strained cells' stresses (r²SCAN+rVV10) gives wurtzite cadmium sulfide (P6$_3$mc) (temperature: 900, bands: hse06, carriers: holes, doping: 19) a longitudinal elastic constant c$_l$ (input to AMSET) of 84 GPa.
strained cells' stresses (r²SCAN) predicts that GaN$_3$Sr$_3$ (P6$_3$/m) (temperature: 900, bands: hse06, carriers: holes, doping: 19) has a longitudinal elastic constant c$_l$ (input to AMSET) of 122 GPa.
strained cells' stresses (r²SCAN) gives NbO$_8$Se$_2$Y (P2$_1$/c) a longitudinal elastic constant c$_l$ (input to AMSET) of 57 GPa.
strained cells' stresses (r²SCAN+rVV10) gives AlGaSb$_2$ (R3m) a longitudinal elastic constant c$_l$ (input to AMSET) of 101 GPa.
strained cells' stresses (r²SCAN+rVV10) predicts that Al2SiTe (I-42d) has a longitudinal elastic constant c$_l$ (input to AMSET) of 103 GPa.
strained cells' stresses (r²SCAN+rVV10) gives Mg$_4$Se$_3$Te (R3m) a longitudinal elastic constant c$_l$ (input to AMSET) of 68 GPa.
strained cells' stresses (r²SCAN+rVV10) gives BaCuLaTe$_3$ (Pnma) a longitudinal elastic constant c$_l$ (input to AMSET) of 63 GPa.
strained cells' stresses (r²SCAN+rVV10) predicts that rhombohedral Al4C3 (R-3m) has a longitudinal elastic constant c$_l$ (input to AMSET) of 338 GPa.
strained cells' stresses (r²SCAN+rVV10) predicts that InSbTe$_3$ (R3m) has a longitudinal elastic constant c$_l$ (input to AMSET) of 45 GPa.
strained cells' stresses (r²SCAN+rVV10) predicts that GeSc$_2$Te$_4$ (R$\bar{3}$m) (temperature: 600, bands: hse06, carriers: holes, doping: 19) has a longitudinal elastic constant c$_l$ (input to AMSET) of 62 GPa.
strained cells' stresses (r²SCAN+rVV10) gives MgZnS2 (I-42d) (temperature: 600, bands: hse06, carriers: holes, doping: 19) a longitudinal elastic constant c$_l$ (input to AMSET) of 105 GPa.
strained cells' stresses (r²SCAN+rVV10) gives BaKSb (P$\bar{6}$2m) a longitudinal elastic constant c$_l$ (input to AMSET) of 44 GPa.
strained cells' stresses (r²SCAN) predicts that KSi (potassium silicide) (I4$_1$/acd) has a longitudinal elastic constant c$_l$ (input to AMSET) of 34 GPa.
strained cells' stresses (r²SCAN) predicts that chalcopyrite As$_2$BeSi (I$\bar{4}$2d) has a longitudinal elastic constant c$_l$ (input to AMSET) of 169 GPa.
strained cells' stresses (r²SCAN) predicts that CdSSeZn (R3m) has a longitudinal elastic constant c$_l$ (input to AMSET) of 89 GPa.
strained cells' stresses (r²SCAN) predicts that Ba$_{11}$C$_2$N$_{10}$ (Pnn2) (temperature: 900, bands: hse06, carriers: holes, doping: 19) has a longitudinal elastic constant c$_l$ (input to AMSET) of 62 GPa.
strained cells' stresses (r²SCAN) predicts that GaS$_2$ (P$\bar{1}$) (temperature: 900, bands: hse06, carriers: electrons, doping: 19) has a longitudinal elastic constant c$_l$ (input to AMSET) of 34 GPa.
strained cells' stresses (r²SCAN) predicts that AsCd$_2$Ge$_2$P$_3$ (C2) has a longitudinal elastic constant c$_l$ (input to AMSET) of 119 GPa.
strained cells' stresses (r²SCAN) gives CuGaSSe (Cc) (temperature: 300, bands: hse06, carriers: electrons, doping: 19) a longitudinal elastic constant c$_l$ (input to AMSET) of 125 GPa.
strained cells' stresses (r²SCAN) predicts that AgZnInTe3 (Cm) has a longitudinal elastic constant c$_l$ (input to AMSET) of 66 GPa.
strained cells' stresses (r²SCAN) gives wurtzite cadmium selenide (P6$_3$mc) a longitudinal elastic constant c$_l$ (input to AMSET) of 71 GPa.
strained cells' stresses (r²SCAN+rVV10) predicts that Cd4BeIn2Te8 (I-4m2) (temperature: 300, bands: hse06, carriers: electrons, doping: 19) has a longitudinal elastic constant c$_l$ (input to AMSET) of 59 GPa.
strained cells' stresses (r²SCAN+rVV10) gives antifluorite beryllium carbide a longitudinal elastic constant c$_l$ (input to AMSET) of 533 GPa.
strained cells' stresses (r²SCAN) predicts that In$_4$S$_9$Sb$_2$ (P$\bar{3}$c1) has a longitudinal elastic constant c$_l$ (input to AMSET) of 109 GPa.
strained cells' stresses (r²SCAN+rVV10) gives Bi$_2$S$_3$ (bismuth sulfide) (Pnma) a longitudinal elastic constant c$_l$ (input to AMSET) of 62 GPa.
strained cells' stresses (r²SCAN) predicts that Na$_2$S$_2$Zn (Ibam) has a longitudinal elastic constant c$_l$ (input to AMSET) of 57 GPa.
strained cells' stresses (r²SCAN+rVV10) gives KTe$_2$Y (R$\bar{3}$m) a longitudinal elastic constant c$_l$ (input to AMSET) of 59 GPa.
strained cells' stresses (r²SCAN) gives AsCaLi (Pnma) a longitudinal elastic constant c$_l$ (input to AMSET) of 94 GPa.
strained cells' stresses (r²SCAN+rVV10) gives CsKTe (P4/nmm) a longitudinal elastic constant c$_l$ (input to AMSET) of 22 GPa.
strained cells' stresses (r²SCAN+U) gives scheelite strontium tungstate a longitudinal elastic constant c$_l$ (input to AMSET) of 121 GPa.
strained cells' stresses (r²SCAN) predicts that CdGe$_2$P$_4$Zn (I$\bar{4}$) has a longitudinal elastic constant c$_l$ (input to AMSET) of 140 GPa.
strained cells' stresses (r²SCAN+D4) gives orthorhombic germanium selenide a longitudinal elastic constant c$_l$ (input to AMSET) of 52 GPa.